First-principles data

1. gaseous Ru(PH3), name: (phosphine)ruthenium: ωB97M-V//ωB97X-D3(BJ) (remark: a species has a lower, rearranged form) ground-state spin multiplicity 3
2. gaseous VCl3(NEt2): ωB97M-V//PBE0-D3(BJ) ground-state spin multiplicity 2
3. gaseous RhOF⁻, anion of: fluorooxorhodium: ωB97M-V//ωB97X-D3(BJ) ground-state spin multiplicity 4
4. gaseous CCl3O⁺, in loosely held pieces, cation of: trichloromethoxy radical: ωB97M-V//ωB97X-D3(BJ) ground-state spin multiplicity 1